When MoPBr [P-6m2] (at 3 GPa) is calculated with PBE+D3(BJ), the relative volume change is -3.716 %.
We ran PBE0@PBE on GaBP2 [P-6m2] (remark: doubtful: the step to a band edge, which was taken from another method's bands, may not hold here) and found that its theoretical electronic band gap is 1.19 eV.
We ran GGA-PBEsol on ordered Si3.5Ge1.5C2 [Imm2] (-3.6% biaxial (001) strain at constant perpendicular cell length) and found that its density of states within about 0.4 eV of the Fermi energy is 0.163 states/eV per atom and its mean in-plane normal stress in the tension-positive convention is -13.31 GPa.
When a free-standing 2D crystal of GeSe (isotropic in-plane strain of +3%) is calculated with HSE (remark: doubtful), the theoretical minimum direct energy gap is 1.598 eV.
When zinc-blende ZnTe (+0.75% equibiaxial strain in (001)) is calculated with PBE+D3, the energy relative to the unstrained structure is 0.512 meV/atom and the mean in-plane normal stress in the tension-positive convention is 0.376 GPa.
We ran GW (G0W0 from PBE) on B3 AgBr (+1% equibiaxial strain in (001)) and found that its theoretical minimum direct energy gap is 2.390 eV. Measurements on unstrained AgBr (phase not stated) find a smallest direct gap of 4.44 eV (4.2 K, exciton peak plus binding energy, optical absorption).
We ran GW (G0W0 from PBE) on BaTiO3 [Amm2] and found that its theoretical minimum direct energy gap is 4.045 eV. In the lab, BaTiO3 (tetragonal, P4mm) shows a smallest direct gap of 3.05 eV (single crystal, 298 K, from k^2 extrapolation, optical absorption edge).
We ran HSE on ZrMoTi2O8 [C222] and found that its magnetic moment per atom is 0.17 μ_B/atom.
When Nb3Mo3Al2 [Pmm2] ([100] axis strained uniaxially by +1.6%) is calculated with r²SCAN, the volume per atom is 16.3 Å3/atom.
We ran DFT-LDA on Ba2ZrTiO6 [Amm2] ([100] axis strained uniaxially by +0.5%) and found that its effective mass of electrons is 0.72 m0.
We ran GGA-PBE on KLiMoN2 [P-4m2] and found that its volume per atom is 16.7 Å3/atom.
We ran GGA-PBEsol on BaSrZr2O6 [R3m] (+1.5% equibiaxial strain in (0001)) and found that its theoretical minimum direct energy gap is 3.107 eV.
When Li3AgAuH5 [Imm2] is calculated with PBE+D3(BJ), the volume per atom is 9.2 Å3/atom.
When BiAlPAs [P3m1] is calculated with PET-OMat-S (machine-learned potential), the elastic stiffness constant C11 is 86.00 GPa, the elastic stiffness constant C12 is 30.98 GPa, the elastic stiffness constant C13 is 14.85 GPa, the elastic stiffness constant C33 is 42.74 GPa and the elastic stiffness constant C44 is -9.40 GPa.
We ran r²SCAN+D3(BJ) on Sn2SiGeO8 [Pmmm] ([100] axis strained uniaxially by +0.5%) and found that its direction-averaged hole mass m_h (harmonic mean) is 1.728 m0.
We ran PET-OMAD-S (machine-learned potential) on CoNiSi4 [P4/mmm] (-1.6% uniaxial strain along [100]) and found that its volume per atom is 12.6 Å3/atom.